Calculated properties

aqueous cleavage of the Ge-F bond of [GeF5-F]²⁻ by water, 3 further explicit waters, in pure water, dissociative path; ωB97M-V/C-PCM//B3LYP-D4 (remark: this method missed its lab check; continuum solvation is poor at so high a charge); Gibbs energy of activation at 25 °C taken as the largest increase from the reactants or any preceding minimum 99.8 kJ mol⁻¹; log10 k (Eyring, per bond, k in s⁻¹, 25 °C, pure water) -4.7
breaking of the germanium-germanium bond in Ge(OH)3-GeH3 (a molecular model of germanium) by the HF2⁻ ion in water, 3 additional explicit waters, etchant concentration 1 mol/L, associative mechanism, alternative to the lowest-energy path located; PBE0-D3(BJ)/SMD//B3LYP-D4 (remark: this method missed its lab check; ωB97M-V's barriers for Ge and SiGe are far above those from measured etch rates); Gibbs energy of activation at 25 °C taken as the largest increase from the reactants or any preceding minimum 138.9 kJ mol⁻¹